{"compound": "ordered SrCuInSe₁.₅S₁.₅", "space_group": "Cm", "method": "PBEsol", "electron band mass [m_0]": 0.14}
{"compound": "ordered Hf₁.₅Ti₀.₅NiSi₂", "space_group": "Amm2", "method": "r²SCAN", "cell volume per atom [Å3/atom]": 15.1}
{"compound": "InAl₂B₃N₆", "space_group": "Cm", "system": "V_Al[0] (4-fold site), 36-atom simulation cell, with respect to the elemental phases", "method": "r²SCAN", "formation energy E_f [eV]": 7.67}
{"compound": "SrH₄N₂", "space_group": "Fddd", "system": "Sc_Sr, substitution level 1/4", "method": "LAK", "remark": "doubtful", "total spin moment per cell [Bohr magnetons]": 0.310, "maximum site-projected spin moment [Bohr magnetons]": 0.011}
{"compound": "ordered ZnSe₀.₂Te₀.₈", "space_group": "I4̄m2", "system": "(100) surface, d_slab = 8.5 Å", "method": "LDA", "ionisation energy [eV]": 5.41}
{"compound": "EuCdSn", "space_group": "P63mc", "system": "Mg substituting for Sn, 1 in 12", "method": "BEEF-vdW", "DOS spin polarization near EF [%]": 90.21, "total spin moment per cell [Bohr magnetons]": 84.42, "maximum site-projected spin moment [Bohr magnetons]": 6.643}
{"compound": "Ba₄PtAg₂", "space_group": "C2/m", "system": "(110) surface, d_slab = 9.0 Å", "method": "r²SCAN", "mean nearest-neighbor separation [Å]": 2.977, "distance between the top and bottom atomic planes of the slab [Å]": 7.985, "closest atom–atom distance [Å]": 2.813}
{"compound": "ScZr3O", "space_group": "Pm-3m", "system": "Bi substituting for Sc, 1 in 8", "method": "HSE03", "near-Fermi-level density of states (DOS, window half-width ≈ 0.4 eV) [states/eV per atom]": 0.757}
{"compound": "ordered BiSeCl₀.₅I₀.₅", "space_group": "P3m1", "system": "S_I, substitution level 1/4", "method": "DD-r2SCANH", "calculated largest eigenvalue gap in the neighborhood of the Fermi level [eV]": 1.073, "total spin moment per cell [Bohr magnetons]": 1, "maximum site-projected spin moment [Bohr magnetons]": 0.258}
{"compound": "ordered HgS₀.₇₅Te₀.₂₅", "space_group": "Pmn2₁", "method": "MS1", "remark": "doubtful: it includes the strain energy of another functional's geometry", "heat of formation [eV per atom]": -0.14}
{"compound": "Ti₆NO", "space_group": "R3̄", "method": "optPBE-vdW", "near-Fermi-level density of states (DOS, window half-width ≈ 0.4 eV) [states/eV per atom]": 0.778}
{"compound": "Ca₂Mn₂P₂N", "space_group": "C2/m", "system": "(010) surface, d_slab = 3.7 Å", "method": "HSE06", "remark": "doubtful: it includes the strain energy of another functional's geometry", "specific surface energy [J m⁻²]": 1.36}
{"compound": "YZr₂Zn", "space_group": "P4mm", "method": "r2SCAN+SOC", "remark": "doubtful: it includes the strain energy of another functional's geometry", "heat of formation [eV per atom]": -0.12}
{"compound": "MgScNiCu", "space_group": "F4̄3m", "system": "(110) surface, d_slab = 4.4 Å", "method": "r²SCAN", "WF [eV]": 3.36}
{"compound": "MnCu₂Al Heusler alloy", "space_group": "Fm3̄m", "system": "(110) surface, d_slab = 4.1 Å", "method": "HSE06", "remark": "doubtful: it includes the strain energy of another functional's geometry", "specific surface energy [J m⁻²]": 1.29}
{"compound": "V₄Mo", "space_group": "R3̄m", "system": "(0001) surface, d_slab = 13.0 Å", "method": "vdW-DF2", "WF [eV]": 3.51}